Simulation summary

compound & space group & case & theory & remark & energy of formation [eV] \\
\hline
Cu3Al & No. 123 & V_Al^0, 32-atom supercell, Al-rich conditions & PET-OMat-S (machine-learned potential) & - & 1.69 \\
2H-MoS2 & - & S_Mo^0, biaxially strained by +1% in the (0001) plane, supercell of 24 atoms, sulfur-rich & PBE+D3(BJ) & - & 2.71 \\
Ba2In2O5 & No. 46 & V_In^0 (6-fold site), 36 atoms per supercell, pure elements as reference & DFT-LDA & doubtful: it includes the strain energy of another functional's geometry & 8.10 \\
HfTaSi2 & No. 123 & Hf_Ta^0, 32 atoms per supercell, pure elements as reference & r2SCAN meta-GGA & - & -1.20 \\
MgZn2O3 & I-4m2 & neutral O vacancy (next to 4 Zn), under -2.4% of biaxial strain in the (001) plane, 30-atom cell, from the pure elements & SevenNet-l3i5 (machine-learned potential) & - & 3.82 \\
NaLiAl2Se4 & No. 20 & V_Al^0 (site 1 of 2), 32 atoms per supercell, pure elements as reference & WC & doubtful: it includes the strain energy of another functional's geometry & 4.41 \\
Na2CdSiO4 & No. 20 & V_O^0 (site 2 of 2), 32 atoms per supercell, pure elements as reference & DFT (PBEsol) & - & 4.38 \\
WMo3Te8 & Pmm2 & neutral Mo-on-Te antisite (site 3 of 4), 24-atom cell, from the pure elements & PET-OMat-S (machine-learned potential) & doubtful: it includes the strain energy of another functional's geometry & 4.00 \\
BaAl4 & No. 139 & V_Al^0 (4-fold site), biaxially strained by +1.5% in the (001) plane, supercell of 25 atoms, aluminum-rich & DFT (PBEsol) & doubtful: it includes the strain energy of another functional's geometry & 1.20 \\
GeSi3 & No. 160 & Si_Ge^0 (site 1 of 2), 32-atom supercell, Si-rich conditions & DFT (PBEsol) & - & 0.03 \\
GeH & - & V_Ge^0 in a sheet, 36-atom supercell, Ge-rich conditions & rev-vdW-DF2 & doubtful: it includes the strain energy of another functional's geometry & 1.29 \\
Al3P2As & No. 21 & As_Al^0 (next to 2 As and 2 P), 24 atoms per supercell, pure elements as reference & PBE+D3 & doubtful: it includes the strain energy of another functional's geometry & 2.46 \\
K2RuMoO6 & No. 123 & V_O^0 (next to 2 Ru), 30 atoms per supercell, pure elements as reference & DFT (PBE) & - & 2.88 \\
PdNi & R-3m & neutral Pd vacancy, 32-atom cell, Ni-rich & PET-OMat-S (machine-learned potential) & - & 1.53 \\
MoSi2C3 & No. 156 & C_Mo^0 (site 1 of 2), 48 atoms per supercell, pure elements as reference & DFT-LDA & doubtful: it includes the strain energy of another functional's geometry & 2.72 \\
GaAlBAs3 & No. 156 & V_Ga^0, 24 atoms per supercell, pure elements as reference & DFT (PBE) & - & 2.57 \\
Hf2ZrTiO8 & No. 12 & Ti_Hf^0, 36 atoms per supercell, pure elements as reference & PET-OMat-S+D3(BJ) (machine-learned potential) & - & 1.69 \\
BiSb3Se2Te4 & No. 8 & Se_Sb^0 (site 3 of 3), 30 atoms per supercell, pure elements as reference & PET-OMat-S (machine-learned potential) & doubtful: it includes the strain energy of another functional's geometry & 1.18 \\
Zn2SeTe & No. 6 & V_Zn^0 (site 1 of 6), 24 atoms per supercell, pure elements as reference & DFT (PBEsol) & - & 2.41 \\
GaAlPAs & No. 160 & P_i^0, 28 atoms per supercell, pure elements as reference & DFT (PBEsol) & - & 2.79 \\
MgCdF4 & P4/mmm & neutral Cd-on-Mg antisite, 24-atom cell, from the pure elements & DFT (PBEsol) & - & 3.72 \\
GeSi7 & No. 156 & V_Si^0 (site 3 of 7), 32-atom supercell, Si-rich conditions & rVV10 & doubtful: it includes the strain energy of another functional's geometry & 2.58 \\
NbSSe & No. 156 & Cu_i^0, 36 atoms per supercell, pure elements as reference & r2SCAN meta-GGA & doubtful: it includes the strain energy of another functional's geometry & -0.40 \\
AuAg2 & Cm & neutral Au vacancy (site 2 of 4), 36-atom cell, Au-rich & DFT (PBEsol) & - & 0.90 \\